DFT results

| formula | case | method | remark | change in ionisation energy from the bare film (from the bulk band edge, mean of both faces) [eV] |
|---|---|---|---|---|
| freestanding HfO2 membrane with (010) faces and 6 cation layers, derived from the polar oIII polymorph (Pca2_1) | P ∥ c, 1 × (O → NH) per face, 26 Å² cell | one-shot HSE06 on r2SCAN+rVV10 orbitals and geometries | not checked against measurements; sensitive to the arrangement of H | -0.84 |